Calculated properties

With MACE-MPA-0+D3(BJ) (machine-learned potential), we obtain for a 2D slab of aluminum indium selenide (AlIn2Se3) [P1] (2-layer-thick film) a cleaving energy of 0.25 J/m^2.
With DFT-LDA, we obtain for a neutral indium antisite on the aluminum site (site 4 of 9) in indium aluminum antimonide (InAl9Sb10) [P1] (40-atom supercell, referenced to the pure elements) (remark: doubtful: it includes the strain energy of another functional's geometry) an E_f of 0.07 eV.
Calculations on MgLa4Cu [P4/mmm] with r2SCAN meta-GGA yield an average DOS within approximately ±0.2 eV of the Fermi level of 1.343 states/eV per atom.
Calculations on a (10-11) slab of barium nitride (Ba2N) [R-3m] (10.1-Å-thick slab) with r2SCAN meta-GGA yield an average DOS within approximately ±0.2 eV of the Fermi level of 0.459 states/eV per atom.
Calculations on the Ca-Zr-Pd compound Ca3ZrPd4 [P4/mmm] with HISS yield an average DOS within approximately ±0.2 eV of the Fermi level of 0.410 states/eV per atom.
With PET-OMat-S (machine-learned potential), we obtain for CaNi2O5 [Pmmn] a volume of 13.6 A^3/atom.
Calculations on Ca2CdAsSb [Cmc2_1] with rSCAN (remark: doubtful: it includes the strain energy of another functional's geometry) yield a formation energy of -1.02 eV/atom.
With r2SCAN+SOC, we obtain for Ta substituting for Zr in Zr4NbGa3 [I4/mcm] (4.17% Ta) an average DOS within approximately ±0.4 eV of the Fermi level of 0.894 states/eV per atom.
Calculations on a (010) slab of Ta-Mo compound Ta5Mo [Cmmm] (13.8-Å-thick slab) with DFT-LDA yield an average DOS within approximately ±0.2 eV of the Fermi level of 1.219 states/eV per atom.
Calculations on a neutral missing sulfur atom in chalcopyrite CuTlS2 (32-atom supercell, referenced to the pure elements) with HSE06 hybrid DFT (remark: doubtful: it includes the strain energy of another functional's geometry) yield an E_f of 1.14 eV.
Calculations on a (100) slab of Y-Ni-Sn compound Y2Ni2Sn [P4/mbm] (10.9-Å-thick slab) with r2SCAN meta-GGA yield a surface formation energy of 1.39 J/m^2.
Calculations on Te substituting for As (next to 4 Al) in GaAl3N2As2 [P3m1] (1 in 8) with vdW-DF-cx yield an average DOS within approximately ±0.4 eV of the Fermi level of 0.104 states/eV per atom.